At the GLLB-SC level, GeSi₃ (Pmmn) shows a calculated smallest valence-to-conduction band gap at the same k-point of 1.091 eV.
At the rev-vdW-DF2 level, the (11-20) surface of In5NP2Sb2 (R3m) (4.2 Å film) shows a calculated smallest valence-to-conduction band gap at the same k-point of 1.408 eV.
According to HSE06, the ZnCd₄Te₅(010) surface (Cm) (film 9.0 angstroms in thickness) has a calculated smallest valence-to-conduction band gap at the same k-point of 2.261 eV. As measured, Cd0.8Zn0.2Te (alloy, F-43m) has an optical gap of 1.57 eV (300 K, transmission cut-on energy, optical transmission).
At the HSE06 level, the Ca₂RbCl₅(100) surface (Immm) (film 4.2 angstroms in thickness) shows a calculated smallest valence-to-conduction band gap at the same k-point of 5.917 eV.
At the HSE06 level, the InSbO₃(112̄0) surface (R3m) (film 11.9 angstroms in thickness) (remark: doubtful: the cells may differ in a second way, such as a distortion that only some of them made, so their differences needn't come from the stated change) shows a calculated smallest valence-to-conduction band gap at the same k-point of 4.185 eV.
According to HISS, Ga₄InP₄Sb (Imm2) has a calculated smallest valence-to-conduction band gap at the same k-point of 1.053 eV.
At the HSE12 level, GaP (P4₂/mnm) shows a calculated smallest valence-to-conduction band gap at the same k-point of 2.372 eV. When GaP (zincblende, F-43m) is measured, the smallest direct gap is 2.78 eV (300 K, at zone centre).
At the HSE06 level, the (010) surface of Sn5HgSe6 (C2/m) (12.5 Å film) shows a calculated smallest valence-to-conduction band gap at the same k-point of 0.930 eV.
According to TASK, the (100) surface of PoGa2Se4 (I4/m) (11.3 Å film) has a calculated smallest valence-to-conduction band gap at the same k-point of 1.956 eV.
According to MS-B86bl, the SiSn(001) surface (P4₃22) (4.5-Å-thick slab passivated with hydrogen) has a calculated smallest valence-to-conduction band gap at the same k-point of 2.773 eV.
According to r2SCAN, the SnPb₃SSe₃(010) surface (Cm) (film 4.2 angstroms in thickness) has a calculated smallest valence-to-conduction band gap at the same k-point of 1.829 eV.
According to PBEsol, the LuLiTe₂(112̄0) surface (R3̄m) (film 18.9 angstroms in thickness) has a calculated smallest valence-to-conduction band gap at the same k-point of 0.931 eV.
According to r2SCAN, PtS₂ (Fd3̄m) has a calculated smallest valence-to-conduction band gap at the same k-point of 1.592 eV.
At the HSE06 level, MoWTe₄ (Cmm2) shows a calculated smallest valence-to-conduction band gap at the same k-point of 1.443 eV.
At the HSE06 level, the Al₂Ga₂BAs₅(112̄0) surface (R3m) (film 7.8 angstroms in thickness) shows a calculated smallest valence-to-conduction band gap at the same k-point of 1.769 eV.
According to HSE06, the AgNO₃(001) surface (P2₁2₁2) (film 20.4 angstroms in thickness) has a calculated smallest valence-to-conduction band gap at the same k-point of 4.010 eV.
At the HSE06 level, the (100) surface of Ca2MgSe3 (Immm) (6.1 Å film) shows a calculated smallest valence-to-conduction band gap at the same k-point of 1.184 eV.
At the HSE06+D3 level, an atomically thin sheet of TlLaI (P3̄m1) (layer number N = 1) shows a calculated smallest valence-to-conduction band gap at the same k-point of 1.336 eV.
According to r2SCAN, an atomically thin sheet of NbTeSeI₂ (C2/m) (layer count 2) has a calculated smallest valence-to-conduction band gap at the same k-point of 1.185 eV.
At the TM level, the PdBaO₃(101̄0) surface (P6₃mc) (film 19.6 angstroms in thickness) shows a calculated smallest valence-to-conduction band gap at the same k-point of 1.428 eV.
According to HSE06, the PbMgS₂(112̄0) surface (R3̄m) (film 7.8 angstroms in thickness) has a calculated smallest valence-to-conduction band gap at the same k-point of 2.917 eV.
At the HSE06 level, the Sc₄GeO₈(100) surface (C2/m) (film 15.1 angstroms in thickness) shows a calculated smallest valence-to-conduction band gap at the same k-point of 4.988 eV.
At the N12-SX level, HfTl₂Br₂I₄ (C2/m) shows a calculated smallest valence-to-conduction band gap at the same k-point of 3.122 eV and a directional harmonic mean hole mass ⟨1/mh*⟩⁻¹ of 1.209 mₑ.
According to HSE06, SnPbSSe (P2₁/m) has a calculated smallest valence-to-conduction band gap at the same k-point of 0.949 eV.
According to HSE06, the alpha-Li₂O(110) surface (film 4.9 angstroms in thickness) has a calculated smallest valence-to-conduction band gap at the same k-point of 4.541 eV.
At the HSE06 level, an atomically thin sheet of MoWO₆ (Pm) (layer count 2) shows a calculated smallest valence-to-conduction band gap at the same k-point of 2.986 eV.
According to rev-vdW-DF2, the double perovskite NbScSr₂O₆(010) surface (P2₁/c) (film 5.7 angstroms in thickness) has a calculated smallest valence-to-conduction band gap at the same k-point of 3.129 eV.
According to MGGAC, a (110)-oriented slab of MgCaSrP₂ (roughly 8 angstroms thick, using the ordered phase's crystallographic axes, outermost calcium atoms replaced by mercury) has a calculated smallest valence-to-conduction band gap at the same k-point of 1.520 eV.
According to HSE06, the (010) surface of Cd4S3Se (C2/m) (3.9 Å film) has a calculated smallest valence-to-conduction band gap at the same k-point of 1.912 eV.
According to PBEsol, AuSrP (Cmc2₁) (remark: doubtful: the gap is so narrow that the bands may be crossed or inverted) has a calculated smallest valence-to-conduction band gap at the same k-point of 0.175 eV.
According to PBEsol, the β-PbO₂(001) surface (P4₂/mnm) (film 5.1 angstroms in thickness) has a calculated smallest valence-to-conduction band gap at the same k-point of 0.435 eV.
At the MS1 level, Zn₂HgTe₃ (I4̄m2) shows a calculated smallest valence-to-conduction band gap at the same k-point of 0.493 eV.